rock-salt MgO, Ga-vacancy pair (Ga_Mg–Va_Mg), charge +2, spin 3/2, about C2v symmetry, nucleus: Mg with 6 O at 2.03 to 2.20 Å, 4.78 Å from the atom with the most spin, mean of 2 alike / hybrid DFT (HSE06) / e²qQ/h for ²⁵Mg 3.60 MHz / asymmetry parameter η 0.08 / Voronoi atomic spin population ρ 0.005 electrons / s-orbital spin population in the atom's PAW sphere -0.002 electrons / p contribution to the site's PAW-sphere spin magnetisation 0.001 electrons / atomic d spin population ρd (PAW sphere) 0.002 electrons
corundum (Al2O3), Mg-N pair (Mg_Al–N_O), charge 0, spin 1, about C1 symmetry, nucleus: Mg with 5 O at 1.90 to 2.13 Å and 1 N at 2.30 Å, part of the defect, 2.3 Å from the atom with the most spin / hybrid DFT (HSE06) / e²qQ/h for ²⁵Mg 8.00 MHz / asymmetry parameter η 0.22 / Voronoi atomic spin population ρ 0.017 electrons / s-orbital spin population in the atom's PAW sphere -0.001 electrons / p contribution to the site's PAW-sphere spin magnetisation 0.002 electrons / atomic d spin population ρd (PAW sphere) 0.003 electrons
wurtzite AlN (P63mc), B on Al's site next to Mg on Al's site, charge 0, spin 1/2, about Cs symmetry, nucleus: Mg with 4 N at 2.02 to 2.12 Å, part of the defect, 3.08 Å from the atom with the most spin / r2SCAN on HSE06 geometries / e²qQ/h for ²⁵Mg -5.64 MHz / Voronoi atomic spin population ρ 0.000 electrons